Calculated properties

| compound | space group | system | method | remark | result |
|---|---|---|---|---|---|
| hexagonal MoSi₂ | - | ε_biax = +1.2% in the (0001) plane | PBEsol | - | lowest zone-centre optic mode frequency (negative when imaginary) 191.1 cm⁻¹ |
| LuIn₂Si | P4/mmm | - | PBEsol | - | lowest zone-centre optic mode frequency (negative when imaginary) 55.84 cm⁻¹ |
| In₂CS | R3m | - | PBEsol | - | lowest zone-centre optic mode frequency (negative when imaginary) 65.97 cm⁻¹ |
| HfO2 | P42/nmc | -2% biaxial strain in the (001) plane | PBE | doubtful | lowest zone-centre optic mode frequency (negative when imaginary) 91.48 cm⁻¹ |
| cristobalite-like BAsO₄ | - | - | PET-OMAD-S+D3(BJ) (machine-learned potential) | - | lowest zone-centre optic mode frequency (negative when imaginary) 212.8 cm⁻¹ |
| Ga₅NSb₄ | I4̄ | - | PET-MAD-S 1.6 (machine-learned potential) | - | lowest zone-centre optic mode frequency (negative when imaginary) 70.29 cm⁻¹ |
| Ga3AlN4 | P-43m | -1% biaxial strain in the (001) plane | PBEsol | - | lowest zone-centre optic mode frequency (negative when imaginary) 189.0 cm⁻¹; average high-frequency dielectric constant 5.475; static refractive index n(0) averaged over directions 2.340; signed birefringence (nε − nω) 0.006 |
| Pb2CaMoO6 | Fm-3m | - | PET-OMAD-S (machine-learned potential) | - | lowest zone-centre optic mode frequency (negative when imaginary) -196.2 cm⁻¹ |
| NbVO₅ | Cc | - | PET-OMat-S (machine-learned potential) | - | lowest zone-centre optic mode frequency (negative when imaginary) 117.0 cm⁻¹ |
| CdHgSSe | P3m1 | - | optB88-vdW | - | lowest zone-centre optic mode frequency (negative when imaginary) 26.40 cm⁻¹ |
| HfMoTiN₃ | Imm2 | - | SevenNet-0 (machine-learned potential) | - | lowest zone-centre optic mode frequency (negative when imaginary) -99.83 cm⁻¹ |
| CuAu-ordered AgInSe₂ | P4̄m2 | ε_biax = +3% in the (110) plane | r²SCAN+rVV10 | - | lowest zone-centre optic mode frequency (negative when imaginary) 16.47 cm⁻¹ |
| CdZnS2 | P3m1 | - | Stillinger-Weber (force field) | - | lowest zone-centre optic mode frequency (negative when imaginary) 98.30 cm⁻¹ |
| NaLiClBr | R3m | uniaxial [0001] strain of -0.75% | PBE | - | lowest zone-centre optic mode frequency (negative when imaginary) 80.26 cm⁻¹; average high-frequency dielectric constant 2.904; static refractive index n(0) averaged over directions 1.704; signed birefringence (nε − nω) -0.012 |
| Sc₃BSn | Pm3̄m | - | PET-OMat-S (machine-learned potential) | - | lowest zone-centre optic mode frequency (negative when imaginary) 126.7 cm⁻¹ |
| InGaP2 | P3m1 | -2.4% biaxial strain in the (0001) plane | GFN1-xTB (tight binding) | - | lowest zone-centre optic mode frequency (negative when imaginary) 51.46 cm⁻¹ |